Computed values

formula, symmetry, case, method, remark, "pairing energy (Sc vacancy and Al on Sc's site, energy cost of separating the pair) [eV]"
scandium trialuminide, "Pm-3m, No. 221", Al_Sc-V_Sc pair, RPBE, not checked against measurements, -0.01